We ran HSE06 on Ca$_3$Ag$_2$Zn (1 0 0) in Cmmm (5.1 Å thick film) and found that its density of states within about 0.2 eV of the Fermi level is 0.652 states/eV per atom.
We ran r²SCAN on BaMgAu$_2$Zn$_2$ (10$\bar{1}$0) in P$\bar{3}$m1 (3.9 Å thick film) (remark: doubtful) and found that its density of states within about 0.2 eV of the Fermi level is 0.319 states/eV per atom.
When a (110) thin film of HfPt$_2$Au (thickness: approx. 12 Å) is calculated with PBEsol, the density of states within about 0.2 eV of the Fermi level is 0.343 states/eV per atom.
When V$_4$Rh (0 0 1) in C2/m (15.7 Å thick film) is calculated with r²SCAN, the density of states within about 0.2 eV of the Fermi level is 0.990 states/eV per atom.
We ran HSE06 on the (100) surface of CeRh2Ge2 in I4/mmm (8.2 Å film) and found that its density of states within about 0.2 eV of the Fermi level is 0.423 states/eV per atom, its spin polarisation near the Fermi level is -2.37 % and its largest spin moment on one atom is 1.020 μB.
When the (100) surface of VCo2NiSi5 in Imm2 (7.5 Å film) is calculated with v2-sregTM, the density of states within about 0.2 eV of the Fermi level is 0.382 states/eV per atom.
When the (010) surface of La2ZnSi in P21/m (8.2 Å film) is calculated with vdW-DF3-opt1, the density of states within about 0.2 eV of the Fermi level is 1.042 states/eV per atom.
We ran vdW-DF-cx on Hf$_2$Te$_3$ (11$\bar{2}$0) in R$\bar{3}$ (10.3 Å thick film) and found that its density of states within about 0.2 eV of the Fermi level is 0.472 states/eV per atom.
When Pt$_2$B (0 1 0) in Pnnm (11.2 Å thick film) is calculated with vdW-DF3-opt1 (remark: doubtful), the density of states within about 0.2 eV of the Fermi level is 0.440 states/eV per atom.
When ZrTa$_3$Ga$_2$ (1 1 0) in Fmm2 (6.7 Å thick film) is calculated with BEEF-vdW, the density of states within about 0.2 eV of the Fermi level is 0.952 states/eV per atom.
We ran PBEsol on a (100) thin film of ScAlGe (film thickness ~8 Å, plane indexed on the ordered lattice, Tl replacing the outermost Al atoms) and found that its density of states within about 0.2 eV of the Fermi level is 0.531 states/eV per atom.
When Pt$_5$Cu$_6$Zn (0 0 1) in Immm (5.7 Å thick film) is calculated with PBEsol, the density of states within about 0.2 eV of the Fermi level is 0.584 states/eV per atom.
We ran vdW-DF3-opt1 on Hf$_2$NiZnN in P4/nmm and found that its density of states within about 0.2 eV of the Fermi level is 0.432 states/eV per atom.
When LaNiAgSi$_2$ (1 0 0) in P4/nmm (4.2 Å thick film) is calculated with r²SCAN (remark: doubtful), the density of states within about 0.2 eV of the Fermi level is 0.477 states/eV per atom.
When ThOsSi$_3$ (1 0 0) in I4mm (6.3 Å thick film) is calculated with r²SCAN, the density of states within about 0.2 eV of the Fermi level is 0.333 states/eV per atom.
When CaNi$_3$Sb$_2$ (1 0 0) in C2/m (7.1 Å thick film) is calculated with r²SCAN, the density of states within about 0.2 eV of the Fermi level is 0.798 states/eV per atom.
We ran BEEF-vdW on TaPt (1 1 0) in P4/mmm (9.9 Å thick film) and found that its density of states within about 0.2 eV of the Fermi level is 0.823 states/eV per atom.
When Au$_3$Ag$_2$In$_2$ (1 0 0) in C2/m (5.9 Å thick film) is calculated with r²SCAN, the density of states within about 0.2 eV of the Fermi level is 0.434 states/eV per atom.
When MgGa$_2$ (1 1 0) in I4/mmm (8.6 Å thick film) is calculated with r2SCAN+SOC, the density of states within about 0.2 eV of the Fermi level is 0.377 states/eV per atom.
We ran PBEsol on CaRh$_2$Ge$_2$ (1 0 0) in P4/nmm (6.3 Å thick film) and found that its density of states within about 0.2 eV of the Fermi level is 0.525 states/eV per atom.
When TiVO$_4$ (1 0 0) in Pmma (3.8 Å thick film) is calculated with r²SCAN, the density of states within about 0.2 eV of the Fermi level is 0.248 states/eV per atom and the spin polarisation near the Fermi level is 96.84 %.
When Li$_3$SmBi$_2$ (11$\bar{2}$0) in P$\bar{3}$m1 (9.4 Å thick film) is calculated with PBEsol, the density of states within about 0.2 eV of the Fermi level is 1.835 states/eV per atom, the spin polarisation near the Fermi level is 80.54 % and the largest spin moment on one atom is 5.610 μB.
We ran HSE06 on HfCrSi (0 0 1) in Pnma (11.7 Å thick film) and found that its density of states within about 0.2 eV of the Fermi level is 0.505 states/eV per atom.
When Sn$_5$Se$_5$S (1 0 0) in C2/m (12.2 Å thick film) is calculated with r²SCAN, the density of states within about 0.2 eV of the Fermi level is 0.497 states/eV per atom.
We ran N12 on the (10-10) surface of Sc6RuGe2 in P-62m (12.5 Å film) and found that its density of states within about 0.2 eV of the Fermi level is 0.955 states/eV per atom.
We ran PBEsol on BiAs$_3$ (0001) in R$\bar{3}$m (11.0 Å thick film) and found that its density of states within about 0.2 eV of the Fermi level is 0.188 states/eV per atom.
We ran r2SCAN+rVV10 on MnPt$_2$Cu$_6$ in C2/m (remark: not the ground state) and found that its density of states within about 0.2 eV of the Fermi level is 0.324 states/eV per atom, its spin polarisation near the Fermi level is -7.23 % and its largest spin moment on one atom is 3.979 μB.
When Pt$_4$PdZn$_5$ (1 0 1) in P4/mmm (11.2 Å thick film) is calculated with r2SCAN+SOC, the density of states within about 0.2 eV of the Fermi level is 0.287 states/eV per atom.
When wolframite-type iron tungstate (0 0 1) (9.8 Å thick film) is calculated with LDA, the density of states within about 0.2 eV of the Fermi level is 0.521 states/eV per atom, the spin polarisation near the Fermi level is -100 % and the largest spin moment on one atom is 3.453 μB.
We ran LDA on TiNi$_2$Al$_5$ (1 0 0) in I4/mmm (5.9 Å thick film) and found that its density of states within about 0.2 eV of the Fermi level is 0.496 states/eV per atom.
When Y$_5$SiSe$_4$ (1 0 0) in I4/m (18.1 Å thick film) is calculated with LDA, the density of states within about 0.2 eV of the Fermi level is 0.402 states/eV per atom.
When BaMg$_2$AgSi (1 0 0) in I4mm (6.8 Å thick film) is calculated with PBEsol, the density of states within about 0.2 eV of the Fermi level is 0.652 states/eV per atom.